| Formula | System | Theory | Remark | Result |
|---|---|---|---|---|
| gas-phase protolysis Mo((CH3)3CN)2(N(CH3)2)2 + N2H4 → Mo((CH3)3CN)2(N(CH3)2)(NH2NH) + HN(CH3)2 | - | ωB97M-V//ωB97X-D3(BJ) | this method missed its lab check on activation energies | H(TS) − H(separated reactants) at 298 K on the singlet (S = 0) surface 37.4 kJ/mol |
| bimolecular gas-phase exchange Ta(CH3O)2(CH3)3 + Al(CH3)3 → Ta(CH3O)(CH3)4 + Al(CH3O)(CH3)2 | - | PW6B95-D3(BJ)//ωB97X-D3(BJ) | not checked against measurements; the saddle lies below the separated products | H(TS) − H(separated reactants) at 298 K on the singlet (S = 0) surface 10.9 kJ/mol |
| the gas-phase oxidative addition RhCl(CO) + HF → RhHClF(CO) | - | PW6B95-D3(BJ)//ωB97X-D3(BJ) | the same calculation in ωB97M-V missed its lab check on activation energies | activation enthalpy ΔH‡ at 298 K for the triplet pathway from isolated reactants 147.0 kJ/mol |
| reaction MoO2F2(g) + Si2Cl6(g) → MoO2(SiCl3)F(g) + SiCl3F(g) | - | PBE0-D3(BJ)//ωB97X-D3(BJ) | not checked against measurements | H(TS) − H(separated reactants) at 298 K on the singlet (S = 0) surface 187.6 kJ/mol |
| homogeneous gas-phase protolytic reaction between SiF4 and (CH3)3CNH2 producing SiF3NHC(CH3)3 and HF | - | PBE0-D3(BJ)//ωB97X-D3(BJ) | the same calculation in ωB97M-V missed its lab check on activation energies | H(TS) − H(separated reactants) at 298 K on the singlet (S = 0) surface 79.5 kJ/mol |
| homogeneous gas-phase protolytic reaction between Al(C2H5)3 and CH3CH2OH producing Al(CH3CH2O)(C2H5)2 and C2H6 | - | ωB97M-V//ωB97X-D3(BJ) | this method missed its lab check on activation energies | H(TS) − H(separated reactants) at 298 K on the singlet (S = 0) surface -27.4 kJ/mol |
| oxidative addition reaction PtCl2(CO)2 + HF → PtHCl2F(CO)2 in the gas phase | - | PW6B95-D3(BJ)//ωB97X-D3(BJ) | the same calculation in ωB97M-V missed its lab check on activation energies; a far lower saddle may exist | H(TS) − H(separated reactants) at 298 K on the singlet (S = 0) surface 303.1 kJ/mol |
| the gas-phase protolysis TiFI3 + HI → TiI4 + HF | - | PBE0-D3(BJ)//ωB97X-D3(BJ) | the same calculation in ωB97M-V missed its lab check on activation energies | H(TS) − H(separated reactants) at 298 K on the singlet (S = 0) surface 56.3 kJ/mol |
| the gas-phase protolysis GaH2F + H2 → GaH3 + HF | - | CCSD(T)//ωB97X-D3(BJ) | the same calculation in ωB97M-V missed its lab check on activation energies; its basis overbinds saddles with such heavy atoms, so the barrier is probably too low | H(TS) − H(separated reactants) at 298 K on the singlet (S = 0) surface 104.7 kJ/mol |
| gas-phase protolysis Nb((CH3)3CN)(N(CH3)2)3 + H2O2 → Nb((CH3)3CN)(N(CH3)2)2(OOH) + HN(CH3)2 | - | r²SCAN-D4//ωB97X-D3(BJ) | the same calculation in ωB97M-V missed its lab check on activation energies; part of the path wasn't followed, so the barrier may be higher | H(TS) − H(separated reactants) at 298 K on the singlet (S = 0) surface -48.4 kJ/mol |
| gas-phase abstraction Ir(EtCp)(CO)2 + O → Ir(cyclo[C(CHCH3)CHCHCHCH])(CO)2 + OH | - | PBE0-D3(BJ)//ωB97X-D3(BJ) | the same calculation in ωB97M-V missed its lab check on activation energies | activation enthalpy ΔH‡ at 298 K for the triplet pathway from isolated reactants -46.0 kJ/mol |
| homogeneous gas-phase protolytic reaction between B(CH3)2(NH2) and NH3 producing B(CH3)(NH2)2 and CH4 | - | ωB97M-V//ωB97X-D3(BJ) | this method missed its lab check on activation energies | H(TS) − H(separated reactants) at 298 K on the singlet (S = 0) surface 166.8 kJ/mol |
| the gas-phase protolysis Ni(EtCp)2 + HI → Ni(EtCp)I + EtCpH | EtCpH: 1-ethylcyclopentadiene | ωB97M-V//ωB97X-D3(BJ) | this method missed its lab check on activation energies | activation enthalpy ΔH‡ at 298 K for the triplet pathway from isolated reactants 55.6 kJ/mol |
| homogeneous gas-phase protolytic reaction between WOCl4 and CH3CH2OH producing WO(CH3CH2O)Cl3 and HCl | - | r²SCAN-D4//ωB97X-D3(BJ) | the same calculation in ωB97M-V missed its lab check on activation energies | H(TS) − H(separated reactants) at 298 K on the singlet (S = 0) surface -21.0 kJ/mol |
| gas-phase metathesis VOCl3 + SiH3N(CH3)2 → VO(N(CH3)2)Cl2 + SiH3Cl | - | ωB97M-V//ωB97X-D3(BJ) | not checked against measurements | H(TS) − H(separated reactants) at 298 K on the singlet (S = 0) surface 17.5 kJ/mol |
| the gas-phase protolysis RhF6 + H2O2 → Rh(OOH)F5 + HF | - | ωB97M-V//ωB97X-D3(BJ) | this method missed its lab check on activation energies; part of the path wasn't followed, so the barrier may be higher | transition-state enthalpy relative to the free reactants at 298 K for the quartet pathway -126.9 kJ/mol |
| homogeneous gas-phase protolytic reaction between WBr3I2 and HI producing WBr2I3 and HBr | - | PW6B95-D3(BJ)//ωB97X-D3(BJ) | the same calculation in ωB97M-V missed its lab check on activation energies; strong spin-orbit coupling is left out | activation enthalpy at 298 K relative to the separated reactants on the doublet surface 6.7 kJ/mol |
| the gas-phase protolysis Ti(CH3CH(CH3)O)4 + N2H4 → Ti(CH3CH(CH3)O)3(NH2NH) + CH3CH(CH3)OH | - | PW6B95-D3(BJ)//ωB97X-D3(BJ) | the same calculation in ωB97M-V missed its lab check on activation energies; the saddle lies below the separated products | H(TS) − H(separated reactants) at 298 K on the singlet (S = 0) surface 35.9 kJ/mol |
| the gas-phase protolysis RuF5 + (CH3)2NNH2 → Ru(CH3N(CH3)NH)F4 + HF | - | r²SCAN-D4//ωB97X-D3(BJ) | the same calculation in ωB97M-V missed its lab check on activation energies | transition-state enthalpy relative to the free reactants at 298 K for the quartet pathway -142.5 kJ/mol |
| gas-phase protolysis Hf(N(CH3)2)3Cp + CH3OH → Hf(N(CH3)2)3(CH3O) + CpH | - | ωB97M-V//ωB97X-D3(BJ) | this method missed its lab check on activation energies; part of the path wasn't followed, so the barrier may be higher | H(TS) − H(separated reactants) at 298 K on the singlet (S = 0) surface 52.4 kJ/mol |
| oxidative addition reaction Mo(CH2CHCHCH2)2 + CH3CH2I → Mo(CH2CHCHCH2)2(C2H5)I in the gas phase | - | PW6B95-D3(BJ)//ωB97X-D3(BJ) | the same calculation in ωB97M-V missed its lab check on activation energies; backside and radical paths weren't searched | activation enthalpy ΔH‡ at 298 K for the triplet pathway from isolated reactants 10.8 kJ/mol |
| abstraction reaction SiCl(CH3)3 + NH2 → SiCl(CH2)(CH3)2 + NH3 in the gas phase | - | ωB97M-V//ωB97X-D3(BJ) | this method missed its lab check on activation energies | activation enthalpy at 298 K relative to the separated reactants on the doublet surface 33.3 kJ/mol |
| bimolecular gas-phase exchange AlH(CH3)2 + SiCl(CH3)3 → AlH(CH3)Cl + Si(CH3)4 | - | PBE0-D3(BJ)//ωB97X-D3(BJ) | not checked against measurements | H(TS) − H(separated reactants) at 298 K on the singlet (S = 0) surface 76.7 kJ/mol |
| homogeneous gas-phase protolytic reaction between SiHCl2OH and H2O producing SiCl2(OH)2 and H2 | - | ωB97M-V//ωB97X-D3(BJ) | this method missed its lab check on activation energies | H(TS) − H(separated reactants) at 298 K on the singlet (S = 0) surface 127.7 kJ/mol |